Simulation summary

According to r²SCAN+rVV10, antipolar o-HfO<sub>2</sub> (Pbca) with 6.25% of cation sites occupied by Ba and 12.5% by Nb (relaxed lattice parameters and positions (zero stress), one Hf<sub>26</sub>Nb<sub>4</sub>Ba<sub>2</sub>O<sub>64</sub> SQS, no configurational averaging) (remark: not checked against measurements) has a total energy relative to the ferroelectric orthorhombic phase (Pca21) of -21.1 meV per formula unit.
At the HSE06 on r²SCAN+rVV10 geometries level, P21/c ZrO<sub>2</sub> with 12.5% of the cations replaced by La and 6.25% by W (relaxed lattice parameters and positions (zero stress), one Zr<sub>26</sub>La<sub>4</sub>W<sub>2</sub>O<sub>64</sub> SQS, no configurational averaging) (remark: not checked against measurements; the monoclinic phase is strongly distorted) shows a total energy relative to the ferroelectric orthorhombic phase (Pca21) of -56.9 meV per formula unit.